rev-vdW-DF2 run on elementary step TiBr₄(ads) + SiI₃(ads) → TiBr₃(ads) + SiBrI₃(ads) on Si/Ti-terminated C54 TiSi₂(131) (a < b < c axis setting) (remark: a reactant or product has no intact minimum; further bonds break past the saddle) finished: titanium-bromine distance in the activated complex (bond being broken) = 3.81 Å, Br···Si distance in the TS geometry (bond making) = 3.31 Å, rigid-slab imaginary frequency at the first-order saddle point, given as a positive number = 47 cm^-1, net charge on the adsorbate at the saddle point (Bader partitioning) = -1.31 e, ZPE correction to Ea,fwd = -0.01 eV